Computed values

B$_2$NP (P-3m1) / r2SCAN meta-GGA / lattice constant a 2.633 Å / lattice constant c 5.159 Å / density 3.569 g/cm³ / mean distance to the nearest neighbour 1.925 Å
RbCl (rubidium chloride) (Fm-3m), on the lattice of KCl / DFT (PBE) / computed band gap 5.55 eV; vs observed: unstrained RbCl (rocksalt, Fm-3m): band gap = 8.2 eV (80 K, direct, Γ15(3/2)-Γ1 interband threshold, optical absorption)
PdP$_2$ (palladium diphosphide) (C2/c) / DFT (PBEsol) / volume 16.5 Å³/atom
Mg2ZnO3 (C2/m), -3% biaxial strain in the (001) plane, other dimensions held / rigid-ion Morse (force field) / energy relative to the unstrained cell 24.58 meV/atom / mean in-plane stress, positive in tension -15.28 GPa
LiBr (lithium bromide), two-dimensional structure / HSE06 hybrid DFT / computed band gap 6.48 eV
AlB2-type TaB2 (P6/mmm) / DFT (PBE) / resistivity times mean free path, ρλ (in the basal plane) 5.881 10⁻¹⁶ Ω m² / resistivity times mean free path, ρλ (along c) 5.695 10⁻¹⁶ Ω m²
Hf$_2$ZrO$_6$ (P-3m1) / DFT (PBEsol) / hole mass (harmonic mean over directions) 0.705 m_e
Y$_2$GeSnO$_7$ (Cm) / DFT (PBE) / volume 15.3 Å³/atom